GaZnCuSe₃ in Cm, No. 8, Cd at the Zn position (Cd(Zn)), substitution level 1/6 by r2SCAN -> substitutional energy 0.30 eV
In₂NiY₆ in P6̄2m, No. 189, Zr at the Y position (Zr(Y)) (14-fold site), substitution level 1/18 by rev-vdW-DF2 (remark: doubtful: it includes the strain energy of another functional's geometry) -> substitutional energy 0.23 eV
Mn₃Cs₂Se₄ in Ibam, No. 72, Bi at the Mn position (Bi(Mn)) (site 1 of 2), substitution level 1/12 by MACE-MPA-0 (machine-learned potential) (remark: not the ground state) -> substitutional energy 0.87 eV
ScAuOSe in P21, Cd substituting for Au (6-fold site), 1 in 8 by PBEsol (remark: doubtful) -> substitutional energy -0.55 eV
Sr₂HFCl₂ in P4̄m2, No. 115, Br at the Cl position (Br(Cl)), substitution level 1/16 by optB88-vdW -> substitutional energy 0.51 eV
FeBi2O6 in P42/mnm, Si substituting for Bi, 1 in 8 by AM05 (remark: doubtful: it includes the strain energy of another functional's geometry) -> substitutional energy -4.88 eV
orthorhombic Ni₂Si, Pt at the Ni position (Pt(Ni)) (site 1 of 2), substitution level 1/16 by r2SCAN -> substitutional energy 0.08 eV
ζ′-SnAu₅, In at the Sn position (In(Sn)), substitution level 1/4 by PBEsol (remark: doubtful) -> substitutional energy -0.17 eV
Ti2VSi2 in P4/mbm, Ge substituting for Si, 1 in 12 by PET-OMat-S (machine-learned potential) -> substitutional energy 0.39 eV
Ga₆Mg₂Ba in Immm, No. 71, In at the Ga position (In(Ga)) (3-fold site), substitution level 1/24 by PET-OMat-S (machine-learned potential) -> substitutional energy 0.49 eV
pyrite-type IrO₂, N at the O position (N(O)), substitution level 1/16 by SevenNet-l3i5 (machine-learned potential) -> substitutional energy 2.47 eV
NiPdF₆ in R3̄, No. 148, Pt at the Ni position (Pt(Ni)), substitution level 1/4 by PBEsol -> substitutional energy 2.20 eV
Sn₂Li₂Se₃ in P1̄, No. 2, Mg at the Li position (Mg(Li)), substitution level 1/10 by PBEsol -> substitutional energy 0.54 eV
Ba₂PN₃ in P1̄, No. 2, Sr at the Ba position (Sr(Ba)) (11-fold site), substitution level 1/12 by PET-OMAD-S (machine-learned potential) -> substitutional energy -0.28 eV
Sb₂AsS₂ in C2/m, No. 12, Ga at the Sb position (Ga(Sb)) (3-fold site), substitution level 1/12 by r²SCAN+D3(BJ)-ATM+SOC (remark: doubtful: it includes the strain energy of another functional's geometry) -> substitutional energy 0.11 eV
Tl3TaS4 in I-43m, Nb substituting for Ta, 1 in 4 by SevenNet-0 (machine-learned potential) -> substitutional energy 0.30 eV
Sr3InRhO6 in R-3c, Sn substituting for Rh, 1 in 4 by r2SCAN -> substitutional energy 0.29 eV
CdMg₂Te₃ in Cc, No. 9, Bi at the Te position (Bi(Te)) (site 1 of 3), substitution level 1/18 by mBEEF (remark: doubtful: it includes the strain energy of another functional's geometry) -> substitutional energy 2.63 eV
B2 TiRu in Pm-3m, Si substituting for Ti, 1 in 16 by MACE-MPA-0 (machine-learned potential) -> substitutional energy -0.29 eV
Pd₄Pt₆Si₅ in C2, No. 5, Ni at the Pt position (Ni(Pt)) (site 5 of 6), substitution level 1/12 by BEEF-vdW (remark: doubtful: it includes the strain energy of another functional's geometry) -> substitutional energy 0.55 eV
CuSbS in Pnma, No. 62, Bi at the Sb position (Bi(Sb)), substitution level 1/8 by r2SCAN -> substitutional energy 0.15 eV
Mg₆SrGe₂ in P4/mmm, No. 123, Si at the Ge position (Si(Ge)), substitution level 1/8 by PBEsol+D3(BJ) (remark: doubtful: it includes the strain energy of another functional's geometry) -> substitutional energy 0.34 eV
GaAl4P2As3 in Cm, Ge substituting for Al (site 3 of 4), 1 in 12 by HSE06 (remark: doubtful: it includes the strain energy of another functional's geometry) -> substitutional energy 2.37 eV
ordered In₀.₅Al₀.₅As₀.₂₅Sb₀.₇₅ in Cm, No. 8, Ge at the As position (Ge(As)) (next to 3 Al and 1 In), substitution level 1/6 by r²SCAN+D3(BJ)-ATM (remark: doubtful: it includes the strain energy of another functional's geometry) -> substitutional energy 1.03 eV